Computed values

HSE06 gives ZrNb5C5 (P-1) a mean density of states in a window of roughly ±0.4 eV centred on EF of 0.294 states/eV per atom.

PBEsol+D3(BJ) gives a sheet of SnTeS4 (P2/m) (4 layers) an ionization potential of 5.91 eV.